Simulation summary

With PBEsol ΔSCF on r2SCAN+rVV10 geometries, we obtain for a Cl atom (bonded to 3 W of the surface) of the adsorbed product of the step MoOCl4 → MoOCl3* + Cl* on clean W(110) surface (adsorbate coverage of 0.88 per nm²) (remark: not checked against measurements; not fully relaxed in its magnetic state; the product may have lower forms) a core-level Cl 2p3/2 binding-energy shift (relative to Cl bonded to Mo in gaseous MoOCl4, after adding the adsorbate-free surface's work function) of -1.27 eV.